Calculated properties

Formula; Symmetry; System; Functional; Remark; Result
trigonal GeSi₂ (112̄0) surface; P3m1; 7.8 Å thick hydrogen-passivated film; DFT (PBE); doubtful: it includes the strain energy of another functional's geometry; surface energy referenced to the bulk and molecular H₂ 0.180 J m-2
orthorhombic Hf₃C₂N; Immm; -; DFT (PBEsol); -; C–neighbour distance averaged over the 6 closest atoms 2.282 Å